Crystal	Symmetry	Case	Functional	Specific surface energy [J m⁻²]
Fe2GeO5	#58	(010) slab	DFT (r2SCAN)	0.6
CrGe	#198	(100) slab	DFT (r2SCAN)	1.1
La2SbSe	R-3m	(10-14) surface	DFT (r2SCAN)	0.6
BaV3O8	P21/m	(010) surface	DFT (r2SCAN)	0.6